Calculated properties

At the ωB97M-V//ωB97X-D3(BJ) level, the gas-phase I-loss channel [NbI₃]⁺ → [NbI₂]⁺ + I (remark: not checked against measurements; includes a large, rough spin-orbit shift) shows a dissociation energy at 0 K of 2.90 eV.
At the r2SCAN+rVV10 level, a single Co adatom on θ-TaN(0001), with a full layer of NH in the places of the next N (unreacted with the surface) (remark: this method missed its lab check; the program warned about an electronic state; the slab's magnetism may be an artefact; an idealized termination) shows a binding energy against the free atom (positive if bound) of 2.95 eV.
According to HSE06-D3(BJ)//r2SCAN+rVV10, the etch step (*N)2(*NH)GaCl → the surface without it + GaCl(g) (GaCl leaving; once the site has reacted with 1 HCl) on clean (10-10) facet of GaN (0.99 nm² supercell) (remark: not checked against measurements) has a reaction energy (to the separated products) of 7.21 eV and a desorption energy of the gaseous product of 3.55 eV.
At the ωB97X-D3(BJ) level, the gas-phase reaction CH3CH2OH + cyclo[OSiH2OSiH2OSiH2] → CH3CH2OSiH2OSiH2OSiH2OH (second reactant: a molecular model of a siloxane ring of three Si; surface modeled: silica) shows a Hirshfeld charge on the Si at the reaction site in the product of 0.48 e.
According to r2SCAN + SOC, Ge₄Lu₃ in Cmcm, No. 63 (crystal structure from r²SCAN, cell edges a, b, c in order of increasing length) has a product ρλ of resistivity and mean free path (constant mean free path, along a) of 22.3 ×10⁻¹⁶ Ω m², a product ρλ of resistivity and mean free path (constant mean free path, along b) of 35.1 ×10⁻¹⁶ Ω m², a product ρλ of resistivity and mean free path (constant mean free path, along c) of 26.3 ×10⁻¹⁶ Ω m² and a product ρλ of resistivity and mean free path (constant mean free path, from the conductivity's mean over directions) of 27.0 ×10⁻¹⁶ Ω m².
According to optB88-vdW//r2SCAN+rVV10, bis(cyclopentadienyl)ruthenium adsorbed on a full inhibitor layer of acetylacetone (enol) (bound by Hacac → C5H7O2* + ½ H2; 3.4 per nm²), less one molecule per cell, on bare TiN(100) (1.78 nm² cell) (remark: not checked against measurements) has a molecular adsorption energy (negative if bound) of -0.68 eV.
According to B2GP-PLYP-D3(BJ)//ωB97X-D3(BJ), O⁻ production by DEA to gas-phase IrOCl₂ with IrCl₂ as the neutral fragment (remark: not checked against measurements) has a thermochemical threshold energy at 0 K of 3.21 eV.
At the unimolecular rate theory on CCSD(T)//PBE0-D3(BJ) level, gaseous Al(EtCp)Cl2 (p = 10 Pa, p(N₂) = 100 Pa) (remark: the same calculation in ωB97M-V missed its lab check on main-group rates) shows a log10 of an upper bound on the total one-step unimolecular decomposition rate in s⁻¹ (100 °C) of -14.1, a log10 of an upper bound on the total one-step unimolecular decomposition rate in s⁻¹ (200 °C) of -8.3, a log10 of an upper bound on the total one-step unimolecular decomposition rate in s⁻¹ (300 °C) of -4.5, a log10 of an upper bound on the total one-step unimolecular decomposition rate in s⁻¹ (400 °C) of -1.8 and a temperature at which an upper bound on the total one-step unimolecular decomposition rate reaches 0.01 s⁻¹ of 395 °C.
According to harmonic transition-state theory on r2SCAN+rVV10//rev-vdW-DF2, the reaction Ni(tmeda)Cl* → Ni(tmeda)* + Cl* on Al/Ni-terminated NiAl(110) (tmeda: tetramethylethylenediamine) (remark: the same calculation in rev-vdW-DF2 missed its lab check on barriers; no saddle, as the path falls straight to the products) has a log10 of the forward rate constant in s⁻¹ (200 °C) of 11.0, a log10 of the forward rate constant in s⁻¹ (300 °C) of 11.3, a log10 of the forward rate constant in s⁻¹ (400 °C) of 11.5 and a log10 of the backward rate constant in s⁻¹ (300 °C, per site at unit coverages) of 10.9.
According to ωB97X-D3(BJ), gaseous WF2 (name: tungsten difluoride) (remark: a ground state's spin is unsure) has a zero-point energy of 0.100 eV.
According to HSE06 (partly with r2SCAN force constants) + T-matrix and Boltzmann transport, Si-site Sr in 4H-silicon carbide (4H structure, k site of the Si sublattice, defect charge -2, 1e20 defects per cm³, phonon-carrier scattering excluded) (remark: the same calculation in r2SCAN missed its lab check on dopants that give free carriers; the defect's scattering is probably a little low; from a small supercell, whose images affect the defect strongly) has a mean phonon-defect scattering rate (2 THz) of 3.0 ns⁻¹, a mean phonon-defect scattering rate (3 THz) of 470 ns⁻¹, a mean phonon-defect scattering rate (4 THz) of 130 ns⁻¹, a mean phonon-defect scattering rate (6 THz) of 67 ns⁻¹, a mean phonon-defect scattering rate (8 THz) of 130 ns⁻¹ and a mean phonon-defect scattering rate (12 THz) of 110 ns⁻¹.
At the a mean-field microkinetic model on optB88-vdW//rev-vdW-DF2 (worse than guessing on published processes) level, thermal ALD of molybdenum films on Mo(110) from MoO₂Br₂, with NH₃ as the second reactant (doses: 10 Pa for 2 s then 100 Pa for 10 s, with 5 s purges) (remark: this model missed its lab check; saturation is unsure, as dense layers rebuild the surface; no growth of Mo, with solid MoN favoured; that may be false, as this functional puts deposition too far uphill; not yet steady) shows a net Mo growth per cycle (100 °C) of 0.00 atoms/nm².